{"compound": "Cs2KScB2O6", "space_group": "P2_1", "system": "temperature: 300", "method": "Boltzmann equation in PET-MAD, on a structure that the potential relaxed and DFT didn't", "average phonon thermal conductivity at 300 K from Boltzmann transport with an ML potential [W/m·K]": 0.61, "lattice contribution to the thermal conductivity at 300 K, maximum over all directions (Boltzmann transport, machine-learnt potential) [W/m·K]": 0.68, "smallest principal value of the MLIP-based BTE lattice thermal conductivity tensor at 300 K [W/m·K]": 0.50, "lattice thermal conductivity anisotropy ratio κ_max/κ_min at 300 K (BTE, machine-learned potential)": 1.35, "MLIP-BTE average κ_lat at 300 K with no isotope scattering [W/m·K]": 0.61, "average phonon linewidth-to-frequency ratio at 300 K from the Boltzmann transport equation with a machine-learned interatomic potential [%]": 5.71}
{"compound": "Ca4ZrN3", "space_group": "P2_1/m", "method": "r2SCAN", "formation energy [eV per atom]": -1.14}
{"compound": "Ba4SrFeOs2O12", "space_group": "P4", "method": "r2SCAN+U", "formation energy [eV per atom]": -2.38}
{"compound": "Ni3CuSi4", "space_group": "Pm", "system": "(11-1) face, ISPIN = 1", "method": "r2SCAN", "γ_surf [J m-2]": 1.41}
{"compound": "monoclinic gallia", "observed": "band gap 4.9 eV (direct)", "method": "r2SCAN", "calculated band gap [eV]": 3.02}
{"compound": "TlGa5Te8", "space_group": "I-4m2", "system": "(301) surface", "method": "r2SCAN+rVV10", "γ_surf [J m-2]": 0.43}
{"compound": "MnAlAsSe", "space_group": "Pmm2", "system": "temperature: 300", "method": "Boltzmann equation in r2SCAN", "remark": "without scattering by spins", "r2SCAN BTE lattice thermal conductivity at 300 K, averaged over x, y and z [W/m·K]": 8.36, "r2SCAN phonon thermal conductivity κph in the direction of poorest heat conduction at 300 K [W/m·K]": 4.87, "lattice thermal conductivity anisotropy κ_max/κ_min at 300 K (r2SCAN)": 2.4}
{"compound": "InGaTe2", "space_group": "Cm", "method": "HSE06+D3", "calculated Eg (direct) [eV]": 1.34, "mass density [g/cm^3]": 5.94, "energy relative to competing phases [meV/atom]": 14}
{"compound": "Ir2Te5", "space_group": "P-1", "system": "gap: HSE06", "method": "Meep, on r2SCAN+rVV10", "mask-induced best-focus difference between two pitches [nm]": 7.5, "contrast for dense lines and spaces on the mask [%]": 94.8}
{"compound": "Co2PtAl3", "space_group": "P-3m1", "system": "(11-20) face", "method": "r2SCAN", "work function Φ [eV]": 4.86}
{"compound": "monoclinic AlNbO4", "space_group": "C2/m", "method": "r2SCAN", "high-frequency dielectric constant ε∞ (r2SCAN)": 3.90}
{"compound": "B4AsP3", "space_group": "I-42m", "method": "HSE06", "calculated band gap [eV]": 1.89}
{"compound": "chalcopyrite copper aluminum telluride", "system": "(101) face", "method": "r2SCAN", "γ_surf [J m-2]": 0.43}
{"compound": "La2GaAlO6", "space_group": "R-3", "method": "HSE06", "calculated Eg (direct) [eV]": 5.84}
{"compound": "In5As3P2", "space_group": "R3m", "method": "r2SCAN+rVV10", "mass density [g/cm^3]": 5.29, "energy relative to competing phases [meV/atom]": 6, "cohesion energy [eV per atom]": 3.30}
{"compound": "FeZn3", "space_group": "R-3m", "system": "u: 6.6, double counting: fixed, bands: pbesol, kelvin: 600", "method": "PBEsol+DMFT at 600 K with U = 6.6 eV and a fixed double counting", "relative change in resistivity for a tenfold reduction in the assumed scattering rate [%]": 10, "DMFT power factor in the paramagnetic state at 600 K [μW/(cm K²)]": 13.4, "electronic thermal conductivity κe in the paramagnetic state at 600 K from DMFT [W/m·K]": 9.6}